Simulation summary

[DFT-PBE] Re3Se4Cl (P-1, triclinic): net magnetic moment μ = 0.00 μ_B/atom